Computed values

| crystal | space group | case | functional | remark | result | experiment |
|---|---|---|---|---|---|---|
| intermetallic Mo$_2$Co$_5$NiAl$_4$ | I4/mmm, tetragonal | - | DFT-r2SCAN | - | density 7.677 g/cm³; mean distance to the nearest neighbour 2.454 Å; lattice constant a 3.866 Å; lattice constant c 18.91 Å; mean distance from the Mo site to its 12 nearest neighbours 2.654 Å | - |
| Zn6S2SeTe3 | P3m1 | - | DFT-r2SCAN | - | hole mass (harmonic mean over directions) 0.303 m_e | - |
| LaCuZnGe2 | I-4m2 | on the lattice of SrCuZnGe2 | DFT-HSE06 | - | computed band gap 0.00 eV | - |
| CaLaRu4Ge4 | P4/mmm | - | DFT-r2SCAN | - | lowest optical phonon at the zone centre (negative if imaginary) 70.04 cm⁻¹ | - |
| tungsten germanide (W$_3$Ge$_4$) | I4/mmm, tetragonal | - | DFT-PBEsol | - | formation energy -0.02 eV/atom | - |
| Cd1 Li2 Se3 Si1 Te1 | Cm, monoclinic | at 0.5 GPa | r²SCAN0 | - | computed smallest direct gap 3.462 eV | - |
| Al3BNP3 | Cm | -1% biaxial strain in the (010) plane | DFT-HSE06 | - | computed smallest direct gap 1.132 eV; median energy of the optical transitions 5.861 eV | - |
| intermetallic Y$_4$CoCuPd | P2/m, monoclinic | - | DFT-HSE06 | - | density of states within about 0.4 eV of the Fermi level 0.577 states/eV per atom | - |
| calcium tantalum iridium silicide (Ca$_2$TaIr$_4$Si$_3$) | P-4m2, tetragonal | - | SevenNet-0 (machine-learned potential) | - | shear modulus (Hill average) 37.58 GPa; Young's modulus (Hill average) 104.8 GPa; elastic constant C11 200.3 GPa; elastic constant C12 146.3 GPa; elastic constant C13 142.1 GPa; elastic constant C33 237.7 GPa | - |
| Cs4 P1 Rb2 Sb1 | P-6m2, hexagonal | - | DFT-r2SCAN | - | formation energy -0.40 eV/atom | - |
| zinc titanium fluoride (ZnTiF$_6$) | Fm-3m, cubic | - | DFT-HSE06 | - | computed band gap 6.75 eV | - |
| V2CrMo3Mn6 | I4mm | at 1.5 GPa | DFT-r2SCAN | - | density of states within about 0.4 eV of the Fermi level 0.975 states/eV per atom | - |
| CaCoC | P4/nmm | - | PET-OMat-S (machine-learned potential) | without LO-TO splitting | highest zone-center phonon 574 cm-1 | - |
| tantalum vanadium cobalt antimonide (Ta$_5$VCoSb) | Pmm2, orthorhombic | - | PBEsol+SOC | - | density of states within about 0.2 eV of the Fermi level 1.184 states/eV per atom; largest spin moment on one atom 0.715 μB; largest orbital moment on one atom, in size 0.081 μB | - |
| CaRuCuSi2 | I-4m2 | -1.5% biaxial strain in the (001) plane, other dimensions held | DFT-r2SCAN | doubtful | energy relative to the unstrained cell 6.165 meV/atom | - |
| MoRh | P4/mmm | -2.4% biaxial strain in the (001) plane, other dimensions held | LAK | - | computed band gap 0.00 eV | unstrained MoRh (phase not stated): band gap 0 eV (a metal, no gap) |
| Pb2Zn2SSe3 | Cm | - | SCAN+rVV10 | doubtful | electron effective mass 0.27 m_e | - |
| Cl1 Cs1 O6 Pd1 | P312, trigonal | - | DFT (LDA) | - | computed smallest direct gap 1.580 eV | - |
| Al2 Ga2 Se1 Te5 | P1, triclinic | - | DFT (LDA) | doubtful: it includes the strain energy of another functional's geometry | formation energy -0.37 eV/atom | - |
| AuSnAs | C2 | - | DFT-HSE06 | doubtful: it includes the strain energy of another functional's geometry | formation energy -0.10 eV/atom | - |
| intermetallic U$_2$Hf | P6/mmm, hexagonal | - | PBEsol+SOC | - | density of states within about 0.2 eV of the Fermi level 1.833 states/eV per atom | - |
| intermetallic PuGa$_2$ | P6/mmm, hexagonal | +2.25% biaxial strain in the (11-20) plane, other dimensions held | DFT-PBEsol | - | magnetic moment 1.87 μB/atom | - |
| SrIn4Ge3 | P4/mmm | - | MS-PBEl | - | volume 26.1 Å³/atom | - |
| sodium strontium selenide (Na$_2$SrSe$_2$) | P-3m1, trigonal | +2% biaxial strain in the (11-20) plane | DFT-HSE06 | - | lattice constant a 4.670 Å; lattice constant c 7.678 Å; density 3.396 g/cm³; mean distance to the nearest neighbour 2.937 Å; shortest distance from Se to its first shell of neighbours 2.874 Å; longest distance from Se to its first shell of neighbours 3.250 Å | - |